compound  symmetry  case  theory  remark  result
CrMo$_2$C$_2$  C2/m, monoclinic  -  HSE12  -  volume 11 Å³ per atom
Cu$_2$Cr$_3$TaS$_8$  R$\bar{3}$m, rhombohedral  substitutional Cd impurity at the Cr site, substituted fraction x = 1/6  r2SCAN meta-GGA  not the ground state  density of states within about 0.4 eV of the Fermi level 0.321 states/eV per atom; spin polarisation near the Fermi level 46.15 %; net spin moment of the cell 14.25 μB; largest spin moment on one atom 2.890 μB
PbSnS2  -  (10-10) film, about 8 Å thick ({211} on the underlying cubic axes)  mBEEF  -  calculated smallest direct gap 0.593 eV
In6GaP7  P1  neutral In vacancy (site 2 of 3), 28-atom cell  r2SCAN+D3(BJ)-ATM  doubtful: the moment doesn't fit the electron count, so bands are partly filled on this k-mesh  net spin moment of the cell 2.5 μB; largest spin moment on one atom 0.458 μB
Nb$_2$Ga$_3$Al$_3$  P$\bar{4}$m2, tetragonal  neutral Ga antisite on the Nb site, relative to the pure elements, supercell of 32 atoms  WC  doubtful: it includes the strain energy of another functional's geometry  formation energy 3.0 eV
YCuZn (10$\bar{1}$0)  P$\bar{6}$2m, hexagonal  slab thickness = 18.3 Å  DFT (PBEsol)  -  work function 3.3 eV
MgAg$_2$TeSe$_4$  Imma, orthorhombic  substitutional Cu impurity at the Mg site, substituted fraction x = 1/4  SevenNet-l3i5 (machine-learned potential)  -  substitution energy 2.5 eV
V$_3$O$_7$  Pmmn, orthorhombic  -  rVV10  doubtful: the moment doesn't fit the electron count, so bands are partly filled on this k-mesh  calculated widest gap near the Fermi level 1.505 eV; calculated gap between filled and empty levels 0.000 eV
half-Heusler HfIrAs  -  -  PET-OMat-S+D3(BJ) (machine-learned potential)  -  bulk modulus 154 GPa
Ge$_4$SeTe$_3$ (010)  P2/c, monoclinic  slab thickness = 16.5 Å  r2SCAN meta-GGA  -  surface energy 0.2 J/m²
HfAsP (100)  P4/nmm, tetragonal  slab thickness = 10.7 Å  TASK  doubtful  density of states within about 0.2 eV of the Fermi level 0.347 states/eV per atom
MgPbSSe (11$\bar{2}$0)  P$\bar{6}$m2, hexagonal  slab thickness = 4.0 Å  HSE06 hybrid DFT  -  mean distance to the nearest neighbour 2.617 Å; distance between the film's outermost nuclei 2.159 Å; shortest distance between two atoms 2.510 Å
VRh$_8$  I4/mmm, tetragonal  -  DFT (PBEsol)  -  elastic constant C33 441.5 GPa; elastic constant C44 209.8 GPa; Poisson's ratio (Hill average) 0.258; longitudinal speed of sound in a polycrystal 6.518 km/s; transverse speed of sound in a polycrystal 3.721 km/s; elastic Debye temperature 518.5 K
InGa3Al4SbAs7  P1  -  PET-OMAD-S (machine-learned potential)  -  shear modulus (Hill average) 33.12 GPa; Young's modulus (Hill average) 84.15 GPa; highest zone-centre vibration of the computed cell 358.0 cm⁻¹; energy of mixing from InGa3Al4As8 and InGa3Al4Sb8 in the C2 structure 12.49 meV/atom; Poisson's ratio (Hill average) 0.270; Vickers hardness (empirical estimate) 5.002 GPa
CdGePAs  Cc, monoclinic  substitutional Ag impurity at the Cd site, 12.5% Ag-doped  r2SCAN meta-GGA  -  lattice constant a 8.308 Å; lattice constant b 8.314 Å; lattice constant c 6.835 Å; mean distance from the doped site to its 4 nearest neighbours 2.527 Å; change in volume per atom -0.718 %
Pb2ZrTiO6  Pmm2  F substituting for O (next to 2 Ti), 16.7% F  r2SCAN meta-GGA  -  lattice constant a 4.236 Å; lattice constant b 8.170 Å; lattice constant c 4.081 Å; change in volume per atom 2.241 %